Computed values

According to DFT-PBEsol, (Mg, Ti)-codoped w-GaN with Mg on 8.33% and Ti on 8.33% of cation sites (stress-free, one quasi-random Ga40Mg4Ti4N48 cell, uniform polarization reversal through the layered hexagonal structure) (remark: the same calculation in r2SCAN+rVV10 missed its lab check; real films switch at far lower fields) has an intrinsic coercive field from the path's steepest slope (forward) of 31.3 MV/cm and an intrinsic coercive field from the path's steepest slope (backward) of 30.3 MV/cm.